First-principles data

Task: estimate the DFT-PBEsol result for a P substitutional on Te in Cu3Se2Te2V (Cmm2, No. 35) (1 in 8).
Answer: energy of substitution 0.6 eV

Task: estimate the r²SCAN+rVV10+SOC result for a K substitutional on Ba in BaO6W2 (C2/m, No. 12) (1 in 4) (remark: doubtful: it includes the strain energy of another functional's geometry).
Answer: energy of substitution 3.3 eV

Task: estimate the DFT-HSE06 result for an O substitutional on Se (site 2 of 3) in wurtz-stannite CdCu2Se4Si (1 in 16).
Answer: energy of substitution -1.4 eV

Q: What does DFT (LDA) give for a vanadium substitutional on Cd (site 3 of 4) in Cd4Hg3Te7 (C2, No. 5) (1 in 8) (remark: doubtful: it includes the strain energy of another functional's geometry)?
A: The energy of substitution is 1.7 eV.

Q: What does SOGGA give for a Mn substitutional on Mg (next to 12 Mg) in Mg7Sb (Fm-3m, No. 225) (1 in 28)?
A: The energy of substitution is 1.1 eV.

Task: estimate the DFT-HSE06 result for W substituting for Ru in RuB (P-6m2) (1 in 18).
Answer: energy of substitution 1.4 eV

Q: What does optB88-vdW give for a Tl substitutional on In in bismuth indate (BiInO3) (R3c, No. 161) (1 in 8) (remark: doubtful: it includes the strain energy of another functional's geometry)?
A: The energy of substitution is 2.4 eV.

Q: What does PET-OMat-S (machine-learned potential) give for Ru substituting for Co in TaCoAl5 (P4/mmm) (1 in 4)?
A: The energy of substitution is -0.1 eV.

Task: estimate the AM05 result for an In substitutional on Ti in GeHf2O8Ti (Pmmm, No. 47) (1 in 4) (remark: doubtful: it includes the strain energy of another functional's geometry).
Answer: energy of substitution 6.6 eV

Task: estimate the r²SCAN+D3(BJ) result for Rh substituting for Cu in SrCu2O2 (I41/amd) (1 in 12) (remark: doubtful).
Answer: energy of substitution 1.5 eV

Q: What does DFT-PBEsol give for Fe substituting for V in ZrVN2 (I41/amd) (1 in 8) (remark: not the ground state)?
A: The energy of substitution is 1.9 eV.

Task: estimate the TM result for a Zn substitutional on Au in AuBa2Ca (P4/mmm, No. 123) (1 in 8) (remark: doubtful: it includes the strain energy of another functional's geometry).
Answer: energy of substitution 1.0 eV

Task: estimate the N12 result for a N substitutional on C (next to 6 W) in C3NbW2 (P-6m2, No. 187) (1 in 12).
Answer: energy of substitution -1.1 eV

Q: What does SG4 give for an As substitutional on Sn in silver zinc tin sulfide (Ag2ZnSnS4) (I-42m, No. 121) (1 in 4) (remark: doubtful: it includes the strain energy of another functional's geometry)?
A: The energy of substitution is 1.6 eV.

Q: What does SevenNet-l3i5 (machine-learned potential) give for a Zr substitutional on U in B4UW (Cmmm, No. 65) (1 in 4)?
A: The energy of substitution is -0.5 eV.

Q: What does DFT-PBEsol give for a Ga substitutional on Ca in monocalcium aluminate (CaAl2O4) (P21/m, No. 11) (1 in 4)?
A: The energy of substitution is 5.4 eV.

Task: estimate the DFT (LDA) result for a P substitutional on Se (site 1 of 2) in ordered MoS1.5Se0.5 (R3m, No. 160) (1 in 6) (remark: doubtful: it includes the strain energy of another functional's geometry).
Answer: energy of substitution 1.1 eV

Task: estimate the DFT (LDA) result for a Si substitutional on Sn in Ge5Sn (P21/m, No. 11) (1 in 8) (remark: doubtful: it includes the strain energy of another functional's geometry).
Answer: energy of substitution -0.1 eV

Q: What does HSE06+D3(BJ) give for a Pb substitutional on Sb (site 3 of 3) in Sb2Se (P-3m1, No. 164) (1 in 24) (remark: doubtful: it includes the strain energy of another functional's geometry)?
A: The energy of substitution is 0.4 eV.

Task: estimate the DFT-r2SCAN result for an Al substitutional on Sn in Au3Sc4Sn (R-3m, No. 166) (1 in 4).
Answer: energy of substitution 0.2 eV

Q: What does mBEEF give for an In substitutional on Si in CrB-type zirconium monosilicide (1 in 12) (remark: doubtful: it includes the strain energy of another functional's geometry)?
A: The energy of substitution is 1.6 eV.

Q: What does rev-vdW-DF2 give for P substituting for O (next to 2 Ca, 1 La and 1 Nb) in Ca2LaNbO6 (R3) (1 in 18) (remark: doubtful: it includes the strain energy of another functional's geometry)?
A: The energy of substitution is 6.6 eV.

Q: What does DFT-PBEsol give for a C substitutional on N in MgN2Ta (I41/amd, No. 141) (1 in 16) (remark: doubtful: the cell isn't fully relaxed)?
A: The energy of substitution is 2.3 eV.

Q: What does DFT-r2SCAN give for a Sc substitutional on Y in M'-type yttrium tantalate (1 in 4)?
A: The energy of substitution is 0.9 eV.

Q: What does DFT-r2SCAN give for a Nb substitutional on vanadium in paramontroseite vanadium dioxide (1 in 8)?
A: The energy of substitution is -1.0 eV.

Q: What does PET-OMat-S (machine-learned potential) give for a Be substitutional on Zn in spinel zinc gallate (1 in 4)?
A: The energy of substitution is -1.3 eV.

Task: estimate the MS-PBEl result for a Sb substitutional on P (4-fold site) in P3RbZn4 (R-3m, No. 166) (1 in 12) (remark: doubtful: it includes the strain energy of another functional's geometry).
Answer: energy of substitution 0.9 eV

Q: What does DFT-r2SCAN give for a Pb substitutional on Al in AlPd9Ti2 (P4/mmm, No. 123) (1 in 4)?
A: The energy of substitution is 1.4 eV.

Task: estimate the DFT-HSE06 result for a Sn substitutional on Co in Co3CrMg2S8 (R-3m, No. 166) (1 in 6) (remark: not the ground state; doubtful: it includes the strain energy of another functional's geometry).
Answer: energy of substitution 0.7 eV

Q: What does DFT (LDA) give for Co substituting for Ta in TaCr2 (Fd-3m) (1 in 8) (remark: doubtful: it includes the strain energy of another functional's geometry)?
A: The energy of substitution is 1.6 eV.

Q: What does PET-MAD-S 1.6 (machine-learned potential) give for a Zr substitutional on Nb in MoNb2TaW4 (Pmmm, No. 47) (1 in 8)?
A: The energy of substitution is 0.4 eV.

Q: What does BEEF-vdW give for a S substitutional on O (3-fold site) in zinc orthostannate (Zn2SnO4) (Cmmm, No. 65) (1 in 16) (remark: doubtful: it includes the strain energy of another functional's geometry)?
A: The energy of substitution is 2.8 eV.